[r2SCAN] Ta-doped monoclinic ZrO₂ (P21/c) with 12.5% of cation sites doped and charge-compensating cation vacancies on 3.12% of cation sites, stress-free, one quasi-random Zr27Ta4O64 cell: mean static permittivity (at fixed strain) = 20.9, lowest principal static permittivity (at fixed strain) = 17.1, middle principal static permittivity (at fixed strain) = 21.8, highest principal static permittivity (at fixed strain) = 23.8
[PBEsol] anatase TiO2 with 2 Y for Ti and 2 F for O in 8 formula units, lowest arrangement found, stress-free, space group P-1, the ideal anatase cell's axes a ≤ b, single domain at 0 K and fixed strain (remark: the same calculation in r2SCAN+rVV10 missed its lab check; the anatase cell is partly reconstructed): mean static permittivity = 42.6, static permittivity along a = 36.0, static permittivity along b = 63.9, static permittivity along c = 28.0
[LDA] Ca:ZrO₂, tetragonal P42/nmc, 3.12% cation-site substitution with 1.56% compensating and 1.56% additional uncompensated O-site vacancies, stress-free, one quasi-random Zr31CaO62 cell (remark: the same calculation in r2SCAN+rVV10 missed its lab check): mean static permittivity (at fixed strain) = 39.4, lowest principal static permittivity (at fixed strain) = 22.2, middle principal static permittivity (at fixed strain) = 46.2, highest principal static permittivity (at fixed strain) = 49.9
[LDA] P42/nmc tetragonal ZrO₂ containing 6.25% aluminum and 6.25% vanadium on the metal sites, stress-free, one quasi-random Zr28Al2V2O64 cell (remark: the same calculation in r2SCAN+rVV10 missed its lab check; the tetragonal cell is distorted, and is tetragonal only on average): mean static permittivity (at fixed strain) = 30.5, lowest principal static permittivity (at fixed strain) = 20.2, middle principal static permittivity (at fixed strain) = 34.1, highest principal static permittivity (at fixed strain) = 37.1
[LDA] Ce-doped m-HfO₂ (P21/c), 12.5 cat% Ce, clamped to the polar phase's (001) plane at +2% biaxial strain, in its own lowest orientation, one quasi-random Hf28Ce4O64 cell (remark: not checked against measurements): mean static permittivity (at fixed strain) = 19.3, static permittivity normal to the film (at fixed strain, with its long axis in the film's plane and its twofold axis in the film's plane) = 21.9, mean optical permittivity = 5.27, lowest principal static permittivity (at fixed strain) = 16.7, middle principal static permittivity (at fixed strain) = 19.2, highest principal static permittivity (at fixed strain) = 21.9
[LDA] Hf₀.₅Zr₀.₅O₂ (polar orthorhombic Pca2₁) doped with Sr on 3.12% of the cation sublattice and charge-balanced by vacancies on 1.56% of O sites, (111) film at +1% biaxial strain, one quasi-random Zr16Hf15SrO63 cell (remark: not checked against measurements): mean static permittivity (at fixed strain) = 23.9, static permittivity normal to the film (at fixed strain) = 23.5, mean optical permittivity = 5.27, static permittivity along the long axis a (at fixed strain) = 20.9, static permittivity along b (at fixed strain) = 25.6, static permittivity along the polar axis c (at fixed strain) = 25.2
[r2SCAN] Hf₀.₅Zr₀.₅O₂ (T phase, P42/nmc symmetry), clamped to the polar phase's (101) plane at 0% biaxial strain, in its own lowest orientation, one quasi-random Hf16Zr16O64 cell (remark: the same calculation in r2SCAN+rVV10 missed its lab check): mean static permittivity (at fixed strain) = 71.8, static permittivity normal to the film (at fixed strain, with its fourfold axis at about 45° to the film's normal) = 59.8, lowest principal static permittivity (at fixed strain) = 17.4, middle principal static permittivity (at fixed strain) = 95.2, highest principal static permittivity (at fixed strain) = 102.9
[r2SCAN+rVV10] P21/c monoclinic phase of HfO₂ with La dopants at 12.5% of cation sites and charge-neutralizing O vacancies at 3.12% of sites, clamped to the polar phase's (111) plane at +2% biaxial strain, in its own lowest orientation, one quasi-random Hf28La4O62 cell (remark: not checked against measurements): mean static permittivity (at fixed strain) = 19.7, static permittivity normal to the film (at fixed strain, with its long axis at about 55° to the film's normal, its twofold axis at about 55° to the film's normal and the normal within its obtuse angle) = 20.1, mean optical permittivity = 4.63, lowest principal static permittivity (at fixed strain) = 17.6, middle principal static permittivity (at fixed strain) = 19.9, highest principal static permittivity (at fixed strain) = 21.7
[r2SCAN+rVV10] monoclinic ZrO₂ (P21/c) with uncompensated O vacancies on 1.56% of O sites, stress-free, Zr32O63 cell (remark: not checked against measurements): mean static permittivity (at fixed strain) = 19.9, mean optical permittivity = 5.09, lowest principal static permittivity (at fixed strain) = 16.0, middle principal static permittivity (at fixed strain) = 20.9, highest principal static permittivity (at fixed strain) = 22.7
[r2SCAN+rVV10 with PBEsol's Born charges and ε∞] anatase TiO2, (101) film at +2% biaxial strain, space group C2/m, the ideal anatase cell's axes, single domain at 0 K and fixed strain (remark: this method missed its lab check): mean static permittivity = 57.8, static permittivity normal to the film = 46.6, static permittivity along a = 51.6, static permittivity along b = 93.2, static permittivity along c = 28.6
[PBEsol] HfO₂ (polar orthorhombic Pca2₁) doped with Sc on 6.25% of the cation sublattice and charge-balanced by vacancies on 1.56% of O sites, (111) film at -3% biaxial strain, one quasi-random Hf30Sc2O63 cell (remark: not checked against measurements): mean static permittivity (at fixed strain) = 20.9, static permittivity normal to the film (at fixed strain) = 22.4, mean optical permittivity = 5.12, static permittivity along the long axis a (at fixed strain) = 18.5, static permittivity along b (at fixed strain) = 22.0, static permittivity along the polar axis c (at fixed strain) = 22.3
[r2SCAN+rVV10] Ti-doped m-Hf₀.₅Zr₀.₅O₂ (P21/c), 12.5 cat% Ti, clamped to the polar phase's (001) plane at +2% biaxial strain, in its own lowest orientation, one quasi-random Hf14Zr14Ti4O64 cell (remark: not checked against measurements): mean static permittivity (at fixed strain) = 20.8, static permittivity normal to the film (at fixed strain, with its long axis in the film's plane and its twofold axis in the film's plane) = 24.4, mean optical permittivity = 4.94, lowest principal static permittivity (at fixed strain) = 16.5, middle principal static permittivity (at fixed strain) = 21.4, highest principal static permittivity (at fixed strain) = 24.6
[HSE06] polar orthorhombic (Pca21) Hf0.5Zr0.5O2 with La on 6.25% of the cation sites, compensating vacancies on 1.56% of the O sites and uncompensated vacancies on 3.12% of the O sites, stress-free, one quasi-random Hf15Zr15La2O61 cell (remark: not checked against measurements): mean static permittivity (at fixed strain) = 23.7, mean optical permittivity = 4.97, static permittivity along the long axis a (at fixed strain) = 20.8, static permittivity along b (at fixed strain) = 25.0, static permittivity along the polar axis c (at fixed strain) = 25.4
[r2SCAN] P21/c monoclinic phase of Hf₀.₅Zr₀.₅O₂ with Be dopants at 3.12% of cation sites and charge-neutralizing O vacancies at 1.56% of sites, stress-free, one quasi-random Zr16Hf15BeO63 cell: mean static permittivity (at fixed strain) = 18.5, lowest principal static permittivity (at fixed strain) = 15.4, middle principal static permittivity (at fixed strain) = 19.5, highest principal static permittivity (at fixed strain) = 20.6
[PBEsol] anatase TiO₂:Dy,Ta (1 Dy and 1 Ta at Ti sites, 8-formula-unit cell), lowest arrangement found, stress-free, space group P1, the ideal anatase cell's axes a ≤ b, single domain at 0 K and fixed strain (remark: the same calculation in r2SCAN+rVV10 missed its lab check; functionals disagree on whether it's polar; the cell is polar, so this may be a frozen ferroelectric's response): mean static permittivity = 47.3, static permittivity along a = 58.5, static permittivity along b = 59.3, static permittivity along c = 24.1
[LDA] P21/c ZrO₂ with 3.12% of the cations replaced by La and 3.12% by Ta, stress-free, one quasi-random Zr30LaTaO64 cell: mean static permittivity (at fixed strain) = 20.1, lowest principal static permittivity (at fixed strain) = 16.3, middle principal static permittivity (at fixed strain) = 21.0, highest principal static permittivity (at fixed strain) = 23.0
[PBEsol] Al-doped rutile TiO₂ with 1 Al replacing Ti and 1 interstitial H per 16 formula units, lowest arrangement found, stress-free, space group P1, the ideal rutile cell's axes a ≤ b, single domain at 0 K and fixed strain (remark: the same calculation in r2SCAN+rVV10 missed its lab check; the rutile cell can't hold a distortion that may lower it; functionals disagree over twofold along one direction; the cell is polar, so this may be a frozen ferroelectric's response; undoped rutile TiO2 comes out much too soft): mean static permittivity = 273, static permittivity along a = 151, static permittivity along b = 201, static permittivity along c = 468
[r2SCAN+rVV10] polar o-HfO₂ with 6.25% of the cations replaced by Te, stress-free, one quasi-random Hf30Te2O64 cell: mean static permittivity (at fixed strain) = 22.2, static permittivity along the long axis a (at fixed strain) = 20.7, static permittivity along b (at fixed strain) = 24.0, static permittivity along the polar axis c (at fixed strain) = 22.0
[PBEsol] Hf₀.₅Zr₀.₅O₂ in the polar orthorhombic Pca2_1 structure with Mg replacing 3.12% of the cations and O vacancies on 1.56% (compensating) and 3.12% (uncompensated) of the O sites, stress-free, one quasi-random Zr16Hf15MgO61 cell (remark: not checked against measurements): mean static permittivity (at fixed strain) = 25.4, mean optical permittivity = 5.65, static permittivity along the long axis a (at fixed strain) = 21.9, static permittivity along b (at fixed strain) = 27.4, static permittivity along the polar axis c (at fixed strain) = 27.0
[r2SCAN] tetragonal P42/nmc Hf₀.₅Zr₀.₅O₂ with Ce substituting 18.8% of the cations, stress-free, one quasi-random Hf13Zr13Ce6O64 cell (remark: the same calculation in r2SCAN+rVV10 missed its lab check; the tetragonal cell is distorted, and is tetragonal only on average): mean static permittivity (at fixed strain) = 33.2, lowest principal static permittivity (at fixed strain) = 26.5, middle principal static permittivity (at fixed strain) = 33.0, highest principal static permittivity (at fixed strain) = 40.2
[PBEsol] tetragonal (P42/nmc) HfO2 with uncompensated vacancies on 3.12% of the O sites, clamped to the polar phase's (111) plane at 0% biaxial strain, in its own lowest orientation, Hf32O62 cell (remark: the same calculation in r2SCAN+rVV10 missed its lab check; functionals disagree widely): mean static permittivity (at fixed strain) = 52.0, static permittivity normal to the film (at fixed strain, with its fourfold axis at about 55° to the film's normal) = 48.5, lowest principal static permittivity (at fixed strain) = 19.6, middle principal static permittivity (at fixed strain) = 63.6, highest principal static permittivity (at fixed strain) = 73.0
[PBEsol] perovskite compound SrTiO₃, (111) film at +0.5% biaxial strain, space group Cc, pseudocubic axes a ≤ b ≤ c, single domain at 0 K and fixed strain (remark: the same calculation in r2SCAN+rVV10 missed its lab check; a very soft mode makes the permittivity uncertain normal to the film; functionals disagree over twofold along one direction; functionals disagree on how polar it is; the cell is polar, so this may be a frozen ferroelectric's response; its symmetry isn't settled; omits the quantum motion that keeps real SrTiO3 non-polar): mean static permittivity = 252, static permittivity normal to the film = 188, static permittivity along a = 139, static permittivity along b = 308, static permittivity along c = 308
[PBEsol] tetragonal (P42/nmc) ZrO2 with Si on 6.25% of the cation sites, clamped to the polar phase's (111) plane at +1% biaxial strain, in its own lowest orientation, one quasi-random Zr30Si2O64 cell (remark: the same calculation in r2SCAN+rVV10 missed its lab check; the tetragonal cell is distorted, and is tetragonal only on average): mean static permittivity (at fixed strain) = 34.8, static permittivity normal to the film (at fixed strain, with its fourfold axis at about 55° to the film's normal) = 31.7, lowest principal static permittivity (at fixed strain) = 23.1, middle principal static permittivity (at fixed strain) = 38.0, highest principal static permittivity (at fixed strain) = 43.4
[HSE06] ZrO₂:(Al,Ta) in the polar Pca2₁ phase, on 3.12% and 3.12% of cation sites respectively, stress-free, one quasi-random Zr30AlTaO64 cell: mean static permittivity (at fixed strain) = 25.5, static permittivity along the long axis a (at fixed strain) = 20.9, static permittivity along b (at fixed strain) = 27.7, static permittivity along the polar axis c (at fixed strain) = 27.9